Crystal & Method & Shortest distance across [Å] & Interface dipole [eV] \\
\hline
Pt₂Si(101)/Al₂TiO₅(010) & r2SCAN+rVV10 & 1.70 & -0.346 \\
ScPt(111)/hexagonal MoTe₂(0001) & r2SCAN+rVV10 & 2.60 & 0.00804 \\
Ta₂Te₃(20-1)/BiOF(001) & r2SCAN+rVV10 & 3.08 & -0.0528 \\
NiS(02-21)/ZnPtF₆(01-12) & r2SCAN+rVV10 & 1.87 & -1.86 \\